- a-In-Zn-O (cation ratio In:Zn = 1:1), Zn atom (bonded to 5 O at 1.98 to 2.32 Å), no defects, quench #1: LAK on r²SCAN geometries (remark: such values missed their lab check; a learned potential made the glass) ⁶⁷Zn C_Q 35.2 MHz
- amorphous HfO<sub>2</sub> with 6.7 OH/nm², tetrakis(tert-butoxo)hafnium adsorbed on a full inhibitor layer of acetylacetone (enol) (bound by Hacac + OH* → C5H7O2* + H2O; 3.3 per nm²), less one molecule per cell,, cell footprint 1.19 nm²: transition-state theory on HSE06-D3(BJ)//r²SCAN+rVV10 (remark: not checked against measurements; crowded by its periodic images; one patch of a glass that a learned potential made; with estimated vibrations) Arrhenius activation energy for molecular desorption (250 °C) 0.85 eV, log10 of the molecular desorption rate constant in s⁻¹ at 150 °C 10.6, log10 of the molecular desorption rate constant in s⁻¹ at 250 °C 12.6
- P42/nmc-phase Hf<sub>0.5</sub>Zr<sub>0.5</sub>O<sub>2</sub> whose cation sites are 3.12% Ba and whose O sites are 1.56% vacant, the vacancies compensating the dopant, lattice-matched to the polar phase's (111) plane under -2% biaxial strain, own minimum-energy orientation, cation disorder from a single Zr<sub>16</sub>Hf<sub>15</sub>BaO<sub>63</sub> SQS: DFT (r2SCAN) (remark: not checked against measurements; the tetragonal cell is distorted, and is tetragonal only on average) mean electronic dielectric constant 4.76
- N<sub>2</sub>O adsorbed on the hydroxylated bixbyite In<sub>2</sub>O<sub>3</sub> (111) surface (3.4 bridging OH nm⁻²), coverage 0.56 × 10¹⁴ cm⁻², molecular state: ωB97M-V//r²SCAN+rVV10 (remark: not checked against measurements) adsorption energy (negative if bound) -0.43 eV
- amorphous-phase Si<sub>2</sub>N<sub>2</sub>O, reaction Si-N + NH3 → Si-NH2 + H-N of one molecule with one Si-N bond, attack on Si bonded to 4 N, cleaving one typical 1.72 Å bond to N that links 3 Si, at 118° and 128° to that bond: r²SCAN+rVV10 (remark: a learned potential made the glass; the attacked bond doesn't fully break) ΔZPE‡ relative to the separated gas molecule and glass host 0.01 eV
- gas-phase reaction SiCl3(dmae) → SiCl3 + dmae, dmae: 2-dimethylaminoethoxo: PBE0-D3(BJ) R(Si-O_LG) in the reactant, LG = leaving group 1.607 angstrom, R(Si-N_LG) in the reactant, LG = leaving group 3.162 angstrom, total Wiberg-Mayer bond order to the leaving ligand 0.85, relaxed bond force constant k<sub>relaxed</sub> for the bond that dissociates 510 N/m, net Bader charge on the leaving group in the reactant -0.78 e, unrelaxed electronic dissociation energy 497 kJ/mol
- conversion of singlet distorted octahedral [NbOF(OH)<sub>2</sub>(H<sub>2</sub>O)<sub>2</sub>] to singlet trigonal bipyramidal [NbOF(OH)<sub>2</sub>(H<sub>2</sub>O)] in aqueous solution, water in the balanced reaction taken as liquid: r²SCAN-D4/SMD//B3LYP-D4 with no outer waters (remark: not checked against measurements) standard-state Gibbs free energy change (25 °C) 16.0 kJ/mol
- gas-phase dissociative electron attachment e⁻ + GaH(OEt) → GaH⁻ + OEt: ωB97M-V//ωB97X-D3(BJ) (remark: not checked against measurements; a structure keeps a stray imaginary mode) thermodynamic threshold (T = 0 K) 2.14 eV
- wurtzite Al0.67Sc0.33N with Ti on 8.33% of the cation sites and C on 8.33% of the anion sites, stress-free, one quasi-random Al28Sc16Ti4C4N44 cell: DFT (LDA) clamped static relative permittivity perpendicular to the c axis 11.01, static k value along c at fixed strain 16.95
- reaction of the HF<sub>2</sub>⁻ anion with SiF<sub>3</sub>–OSi(OH)F<sub>2</sub> (model compound for SiO<sub>2</sub>) that cleaves the Si–O linkage in water, 3 additional explicit H₂O, etchant at 1 mol L⁻¹, associative reaction path: ωB97M-V/SMD//B3LYP-D4 (remark: this method missed its lab check) reactant complex (RC) electronic energy relative to infinitely separated reactants -48.3 kJ/mol, relative electronic energy of TS1 (Si–F formation and 2 H transfers, separated reactants taken as zero) -47.9 kJ/mol, electronic energy ΔE of the first intermediate (an adduct) with the separated reactants as zero -111.1 kJ/mol, electronic energy of the second transition state relative to the separated reactants (Si-F forms and H transfer) -102.1 kJ/mol, electronic energy change on forming the second intermediate (an adduct) from the isolated reactants -136.5 kJ/mol, electronic energy of transition state 3, where the silicon–oxygen bond breaks and hydrogen is transferred, relative to infinitely separated reactants -119.9 kJ/mol
- MeOH adsorbed on hydroxylated monoclinic ZrO2(-111), with 4.5 bridging OH per nm², coverage 0.75 × 10¹⁴ cm⁻², molecular state: r²SCAN+rVV10 in VASP (remark: not checked against measurements; a bond of the surface opens) adsorption energy (negative if bound) -1.36 eV
- Y- and F-doped o-ZrO<sub>2</sub> (Pca2₁), Y on 6.25% of cation sites and F on 3.12% of anion sites, no applied stress, one SQS realization with cell contents Zr<sub>30</sub>Y<sub>2</sub>O<sub>62</sub>F<sub>2</sub>: DFT (LDA) one third of the trace of the static dielectric tensor at fixed strain 23.9, static dielectric constant along the long a axis at fixed strain 20.7, κ along b (static, fixed strain) 25.8, ε<sub>cc</sub>(0) at fixed strain, c being the polar axis 25.2
- gas-phase silylation reaction Al(N(CH<sub>3</sub>)<sub>2</sub>)3 + SiH<sub>4</sub> → Al(N(CH<sub>3</sub>)<sub>2</sub>)2(SiH<sub>3</sub>) + HN(CH<sub>3</sub>)<sub>2</sub>: transition-state theory with Eckart tunneling on r²SCAN-D4//ωB97X-D3(BJ) (remark: not checked against measurements) log10 rate constant (cm3 molecule-1 s-1, 100 °C, high-P limit) -24.0, log10 rate constant (cm3 molecule-1 s-1, 200 °C, high-P limit) -21.6, log10 rate constant (cm3 molecule-1 s-1, 300 °C, high-P limit) -20.0, log10 rate constant (cm3 molecule-1 s-1, 400 °C, high-P limit) -18.8
- a-In-Zn-O (cation ratio In:Zn = 1:2), O atom (neighbours Zn at 1.89 Å (which has 4 O), Zn at 1.89 Å (4 O), In at 2.03 Å (5 O); 2.69 Å from the defect) at an O vacancy holding one H (charge +1; as H on metal; the missing O was bonded to 1 In and 3 Zn; nearest metals Zn at 1.6 Å, Zn at 2.3 Å, In at 2.3 Å, Zn at 2.9 Å and Zn at 3.6 Å): HSE06 ΔSCF on r²SCAN geometries (remark: not checked against measurements; a learned potential made the glass; includes a lasting rearrangement of the glass; without the cell's charged background, about 0.2 eV higher per unit of positive charge) O 1s core-level shift (CLS) from the mean O binding energy in the pristine film -0.20 eV
- amorphous 4:1:1 indium-gallium-zinc oxide, O atom (bonded to 3 In and 1 Zn; 2.98 Å from the defect) at an O vacancy (charge +2; the missing O was bonded to 2 In, 1 Ga and 1 Zn; nearest metals Ga at 2.3 Å, In at 2.3 Å, In at 2.5 Å, Zn at 2.7 Å and In at 3.6 Å): LAK on r²SCAN geometries (remark: such values missed their lab check; a learned potential made the glass; includes a lasting rearrangement of the glass) ¹⁷O C_Q 3.14 MHz
- Ti5Ge3 (P63/mcm), r2SCAN structure: HSE06 + Boltzmann transport with a constant mean free path (remark: not checked against measurements) three-axis average of the transverse orbital MR at a field-mean free path product of 100 T nm 1.4 %, three-axis average of the transverse orbital MR at a field-mean free path product of 1000 T nm 35 %, orbital LMR at B × MFP = 100 T nm (mean of three axes) 0.51 %, orbital LMR at B × MFP = 1000 T nm (mean of three axes) 12 %
- the gas-phase ion-pair formation e⁻ + GeOBr2 → GeOBr⁺ (rearranged) + Br⁻ + e⁻: PBE0-D3(BJ)//ωB97X-D3(BJ) (remark: not checked against measurements) thermodynamic threshold (T = 0 K) 8.40 eV
- gas-phase dissociative ionization e⁻ + MoCp2Me2 → MoCpMe2⁺ + Cp + 2 e⁻: r²SCAN-D4//ωB97X-D3(BJ) (remark: not checked against measurements; a ground state's spin is unsure) thermodynamic threshold (T = 0 K) 9.48 eV
- reaction Ti(CH3CH(CH2)CH3)Br3* → Ti(CH3C(CH2)CH3)Br3* + H* on Al-terminated γ-TiAl(110): r²SCAN+rVV10//rev-vdW-DF2 (remark: this method puts whole depositions too far uphill; the slab's lower magnetic state isn't used) reaction energy E<sub>rxn</sub>, non-interacting separate adsorbates 0.18 eV
- gas-phase dissociative ionization e⁻ + AlH2(iBu) → AlH2⁺ + iBu + 2 e⁻: PBE0-D3(BJ)//ωB97X-D3(BJ) (remark: not checked against measurements) thermodynamic threshold (T = 0 K) 10.37 eV
- HfSiO4 (I41/amd), P on Si's site next to a vacancy of Hf, charge -1, C1 symmetry: HSE06 at r²SCAN's lattice (remark: further local modes may be missing) mean separation of the defect's phosphorus atom from 4 neighbouring oxygen atoms 1.538 angstrom, O-O bond distance at the defect site 1.449 angstrom
- Ru_3 on clean ZrN(100), most stable cluster geometry obtained, surface reaction not included: r²SCAN+rVV10 (remark: this method missed its lab check; the program warned about an electronic state) single-atom removal energy, referenced to an isolated adatom on the surface 0.76 eV
- SiO<sub>2</sub>(101) (α-cristobalite, single SiOH: 4.9 nm⁻²), Hf atom (in C10H10ClHf; bonded to Cl and 10 C, and to O of the surface) of the adsorbed product of the step O-H* + HfCp2Cl2 → O-Hf(C5H5)2Cl* + HCl, at a coverage of 0.61/nm²: PBEsol ΔSCF on r²SCAN+rVV10 geometries (remark: not checked against measurements; the product may have lower forms; less sure for a transition metal in a compound) core-level Hf 4f7/2 binding-energy shift (relative to Hf bonded to 2 Cl and 10 C in gaseous HfCp2Cl2) 0.10 eV
- the aqueous equilibrium [Hg(H2O)6]²⁺ + NH2OH ⇌ [Hg(NH2OH)(H2O)5]²⁺ + H2O, ligand, in any protonation state: hydroxylamine: DLPNO-CCSD(T)/CBS//B3LYP-D4 plus ωB97M-V/SMD solvation with no outer waters (remark: the same calculation in ωB97M-V/SMD missed its lab check; the method's mean absolute error on like measurements is 9.5 log units) base-10 logarithm of the binding constant K at 25 °C 6.6